Calculated properties

Calculations on F on C's site next to Sc on Si's site in 4H-SiC (P63mc) (4H polytype, charge -1, spin 1/2, on the hexagonal site of Si and the quasi-cubic site of C, about Cs symmetry, nucleus: Si with 4 C at 1.88 to 1.90 Å, 5.18 Å from the atom with the most spin, mean of 2 alike) with DD-PBE0 on HSE06 geometries (remark: the isotropic part lacks core polarization) yield an A$_{iso}$(²⁹Si) of -28.8 MHz and an axial spin-dipolar term b of the ²⁹Si A-tensor (A∥ = a$_{iso}$ + 2b) of -1.99 MHz.
Calculations on the platinum-lithium pair ($\mathrm{Pt_{Si}}$–$\mathrm{Li_{i}}$) in diamond cubic Si (charge -1, spin 1, about Cs symmetry, nucleus: Si with 1 Pt at 2.35 Å, 3 Si at 2.35 to 2.40 Å and 1 Li at 2.69 Å, 2.35 Å from the atom with the most spin, mean of 2 alike) with PBEsol on HSE06 geometries (remark: the ground state is unsure; sensitive to the k-mesh; rough, as it's sensitive to the k-mesh; the isotropic part lacks core polarization) yield an A$_{iso}$(²⁹Si) of -37.3 MHz and an axial spin-dipolar term b of the ²⁹Si A-tensor (A∥ = a$_{iso}$ + 2b) of -7.02 MHz.